Computed values

Task: estimate the B2GP-PLYP-D3(BJ)//ωB97X-D3(BJ) result for the electron-induced fragmentation of a free Ag(OH) molecule into a singly charged silver cation, neutral OH and 2 outgoing electrons (remark: not checked against measurements).
Answer: thermodynamic energy threshold E<sub>thr</sub> at 0 K 9.86 eV

Q: What does DFT-LDA give for Mg-doped, O-deficient tetragonal Hf<sub>0.5</sub>Zr<sub>0.5</sub>O<sub>2</sub> (P42/nmc) with Mg on 3.12% of cation sites and compensating vacancies on 1.56% of O sites (clamped to the polar phase's (111) plane at -3% biaxial strain, in its own lowest orientation, one quasi-random Zr16Hf15MgO63 cell) (remark: the same calculation in r2SCAN+rVV10 missed its lab check; the tetragonal cell is distorted, and is tetragonal only on average)?
A: The mean static dielectric constant at fixed strain is 27.4, the zero-frequency out-of-plane permittivity, strain-clamped, with the fourfold axis roughly 55° from the film normal is 30.1, the smallest principal static relative permittivity, strain-clamped is 18.7, the intermediate principal static κ at fixed strain is 29.6 and the ε<sub>max</sub>^S (static, largest principal value) is 34.0.

Q: What does HSE06 hybrid DFT give for a vacancy of Ga next to a vacancy of N in wurtzite GaN (P63mc) (net spin 1 μB at charge +1 and 0 μB at charge 0) (remark: such energies were too low in their lab check)?
A: The vertical photoluminescence energy for electron capture at charge +1 is 1.33 eV, the vertical photoionization energy for electron emission from charge state 0 is 2.54 eV, the vertical optical emission energy, defect to valence band, charge 0 before capture is 0.67 eV and the vertical optical transition energy for hole ionization at q = +1 is 1.88 eV.

Task: estimate the HSE06 ΔSCF on r2SCAN+rVV10 geometries result for an O atom (bonded to C and Sb; one of 3 alike) of gaseous triethoxoantimony (Sb(OEt)3) (isolated molecule) (remark: its lab check passed, but lacked some of these elements).
Answer: O 1s ionization potential (IP, relative to vacuum, aligned to one experimental line) 536.93 eV and ΔE<sub>B</sub>(O 1s) relative to O bound to 2 H in H<sub>2</sub>O(g) -2.97 eV

Task: estimate the PBEsol ΔSCF on r2SCAN+rVV10 geometries result for an Al atom (in C2H6Al; bonded to 2 C, and to 2 O of the surface) of the adsorbed product of the step O-SiMe3* + AlMe3 → O-AlMe2* + SiMe4 (earlier: SiMe3(NMe2) binds at O-H and loses NMe2 as HNMe2) on α-cristobalite SiO2(101) with 4.9 single silanols per nm² (coverage 0.61 per nm²) (remark: not checked against measurements; the product may have lower forms).
Answer: Al 2p3/2 binding energy shift relative to Al bonded to 3 C in gas-phase trimethylaluminum -0.36 eV

Task: estimate the HSE06 on r2SCAN geometries result for a Ga atom (bonded to 5 O; to 4 O without the defect; 3.83 Å from the defect) at an O vacancy holding one H (charge +1; as H on metal; the missing O was bonded to 2 Ga and 1 Zn; nearest metals Ga at 1.8 Å, Zn at 2.0 Å, Ga at 2.5 Å, Zn at 3.1 Å and Ga at 3.3 Å) in gallium zinc oxide (amorphous, 2 Ga per 1 Zn) (remark: such values missed their lab check; a learned potential made the glass).
Answer: ⁷¹Ga quadrupolar coupling constant C_Q -13.8 MHz

Task: estimate the dielectric-dependent range-separated hybrid r2SCAN result for K adatom on a freestanding 2H-WS<sub>2</sub> monolayer.
Answer: thermodynamically stable charge state with the Fermi level at mid-gap 1 e, maximum stable defect charge q<sub>max</sub> 1 e and q<sub>min</sub> (stable charge states) 0.00 e

Q: What does r2SCAN+rVV10//rev-vdW-DF2 give for the reaction Ru(Cp)* → Ru(cyclo[CCHCHCHCH])* + H* on Ru(0001) (remark: the same calculation in rev-vdW-DF2 missed its lab check)?
A: The forward barrier E<sub>a</sub>,fwd, referenced to the adsorbed reactant is 0.98 eV.

Q: What does r2SCAN+rVV10 give for Ga in place of Zn at the 180° domain wall on (21-30) in wurtzite ZnO (an IDB* with a kink every 2½ cells, whose step moves those kinks, charge +1, one defect per 89 Å² of wall) (remark: not checked against measurements)?
A: The intrinsic domain-wall motion barrier (no defect) for the same wall area is 0.491 eV.

Task: estimate the unimolecular rate theory on ωB97M(2)//PBE0-D3(BJ) result for gaseous IrI3 (10 Pa in 100 Pa of N2) (remark: the same calculation in ωB97M-V missed its lab check on main-group rates; a ground state's spin is unsure; spin-orbit coupling is treated only roughly).
Answer: log10 of an upper bound on the total one-step unimolecular decomposition rate in s⁻¹ at 100 °C -11.7, log10 of an upper bound on the total one-step unimolecular decomposition rate in s⁻¹ at 200 °C -6.9, log10 of an upper bound on the total one-step unimolecular decomposition rate in s⁻¹ at 300 °C -3.8, log10 of an upper bound on the total one-step unimolecular decomposition rate in s⁻¹ at 400 °C -1.7 and lower bound on the temperature at which the total one-step unimolecular decomposition rate reaches 0.01 s⁻¹ 385 °C

Task: estimate the scalar-relativistic r2SCAN result for an isolated pair of neutral Ge atoms (lowest electronic state found, spin-unrestricted).
Answer: mean-square total spin ⟨S²⟩ at a distance of 2 Å 2.01

Task: estimate the transition-state theory on rev-vdW-DF2//r2SCAN+rVV10 result for the reaction Ru(EtCp)(dmpd) → Ru(dmpd)* + EtCp* (Ru(EtCp)(dmpd) = (2,4-dimethylpentadienyl)(ethylcyclopentadienyl)ruthenium) at a full inhibitor layer of butylphosphonic acid (bound by BuPO3H2 → PC4H10O3* + ½ H2; 5.6 per nm²), less one molecule per cell, on bare TiN(100) (1.78 nm² cell, gas at 10 Pa) (remark: not checked against measurements; a surface atom is drawn up, over an unknown barrier; from a constrained structure, not a true saddle; its electronic state is in doubt; the final products' energy is unknown; the top may be a constrained point on the way into the layer; with estimated vibrations).
Answer: common logarithm of the net per-site reaction rate in s⁻¹ at 150 °C, competition from other reactions ignored -97.3, common logarithm of the net per-site reaction rate in s⁻¹ at 250 °C, competition from other reactions ignored -79.0 and common logarithm of the net per-site reaction rate in s⁻¹ at 350 °C, competition from other reactions ignored -66.5

Task: estimate the ωB97X-D3(BJ) result for the vapor-phase conversion of BBr<sub>3</sub> and SiH<sub>3</sub> into BBr<sub>2</sub> and SiH<sub>3</sub>Br by an abstraction mechanism.
Answer: entropy of the doublet transition state relative to the separated reactants at 298 K and 1 bar -145.3 J/(mol K) and ΔE<sub>ZPE</sub> (doublet TS minus separated reactants) 8.7 kJ/mol

Task: estimate the r2SCAN-D4/SMD//B3LYP-D4 result for the aqueous-phase reaction GeH(SiH<sub>3</sub>)<sub>2</sub>-GeH<sub>3</sub> + H2O (Ge–Ge cleavage, SiGe cluster model) (3 further explicit waters, in pure water, an alternative to the lowest path found, direct path with no adduct) (remark: this method missed its lab check; a structure keeps a stray imaginary mode; ωB97M-V's barriers for Ge and SiGe are far above those from measured etch rates).
Answer: effective activation Gibbs energy at 25 °C (maximum rise above the lowest preceding minimum, reactants included) 192.1 kJ/mol

Task: estimate the r2SCAN molecular dynamics result for one impact of a neutral 25 eV He atom on bare W(100) (incident along the normal, on a line that passes 0.77 Å from W at the top and 1.23 Å from W 1.5 Å below the top, slab at 0 K, at the moment of the greatest force on the projectile) (remark: one trajectory, not a mean).
Answer: force felt by the impacting particle 97.4 eV/Å, projectile distance to the closest tungsten atom 1.01 Å, projectile depth below the topmost host atom (negative if above) -0.10 Å and E<sub>kin</sub>,proj 1.52 eV

Task: estimate the rev-vdW-DF2 result for a fully strained (unrelaxed in-plane) epitaxial Ti layer on Mg(0001) (remark: the same calculation in r2SCAN+rVV10 missed its lab check on wetting).
Answer: wetting energy per atom for monolayer 1 (relative to unstrained bulk metal, negative if wetting is favorable) 1.24 eV, film growth energy per atom for monolayer 2, referenced to the relaxed bulk metal -0.18 eV, change in surface free energy from the first ML at 0 K, with the metal chemical potential set to the bulk metal 2.26 J m⁻², adsorption energy per atom of the first monolayer, free-atom reference (positive = exothermic) 4.14 eV and subsurface burial energy of the first monolayer, per atom (negative if burial is favored) -0.56 eV

Task: estimate the r2SCAN-D4//ωB97X-D3(BJ) result for the gas-phase dissociative ionization e⁻ + TaClBr2 → TaClBr⁺ + Br + 2 e⁻ (remark: not checked against measurements; a ground state's spin is unsure).
Answer: thermodynamic energy threshold E<sub>thr</sub> at 0 K 11.77 eV

Task: estimate the r2SCAN+rVV10 result for a free-standing (110) slab of tetragonal (P42/nmc) ZrO<sub>2</sub> with 5 cation layers (indexed on a 3.6 × 3.6 × 5.2 Å cell, bare, held to its symmetry) (remark: not checked against measurements; keeps its phase only while its symmetry is held).
Answer: mean effective coordination number CN_eff for cation plane 1 from the top surface and its counterpart from the bottom surface 5.0, mean effective coordination number CN_eff for cation plane 2 from the top surface and its counterpart from the bottom surface 6.3 and mean effective coordination number CN_eff for cation plane 3 from the top surface and its counterpart from the bottom surface 6.3

Q: What does r2SCAN+rVV10//rev-vdW-DF2 give for the reaction Al(N(CH3)2)3* + ScBr3* → Al(N(CH3)2)3Br* + ScBr2* on Al/Sc-terminated Al3Sc(111) (remark: this method puts whole depositions too far uphill)?
A: The reaction energy with each species adsorbed separately is 0.80 eV.

Q: What does r2SCAN meta-GGA give for amorphous gallium zinc oxide (1:5 Ga:Zn) with one O replaced by N (at an O site originally bonded to Zn at 1.93 Å, Zn at 1.95 Å, Zn at 1.95 Å, Zn at 2.02 Å) (remark: a learned potential made the glass; not checked against measurements, and a related check on crystals missed; a single hole may be bound too weakly; one site in one model; the holes would rather be in the valence band)?
A: The (+/0) defect level below the bottom of the conduction band is 1.49 eV and the (+/0) defect level above the top of the valence band is -0.20 eV.

Q: What does r2SCAN-D4//ωB97X-D3(BJ) give for the electron-induced ion-pair dissociation of gaseous CH<sub>2</sub>CN into CH<sub>2</sub>⁺ and CN⁻ (parent molecule: cyanomethyl radical) (remark: not checked against measurements)?
A: The thermodynamic energy threshold E<sub>thr</sub> at 0 K is 12.73 eV.

Task: estimate the optB88-vdW//rev-vdW-DF2 result for MoOCl<sub>2</sub>* on Mo(321) (remark: the same calculation in rev-vdW-DF2 missed its lab check; some starts fell apart, so it may be short-lived).
Answer: chemisorption or physisorption energy (negative if bound) -6.18 eV and formation energy relative to Mo(s), HCl(g), H<sub>2</sub>O(g) and H<sub>2</sub>(g) -5.40 eV

Task: estimate the CCSD(T)//ωB97X-D3(BJ) result for the gas-phase dissociation Ni(CO)2(OH2) → Ni(CO)2 + H2O (remark: not checked against measurements; some of this molecule's thresholds have a large triples correction).
Answer: bond dissociation energy at 0 K 0.65 eV

Task: estimate the r2SCAN meta-GGA result for an O atom (bonded to 3 In and 1 Zn; 2.86 Å from the defect) at an O vacancy (charge +2; the missing O was bonded to 2 In and 1 Zn; nearest metals In at 2.1 Å, Zn at 2.2 Å, In at 2.3 Å, Zn at 2.9 Å and In at 2.9 Å) in indium zinc oxide (amorphous, 1 In per 1 Zn) (remark: such values missed their lab check; a learned potential made the glass).
Answer: ¹⁷O QCC (C_Q) 2.60 MHz and η (EFG) 0.54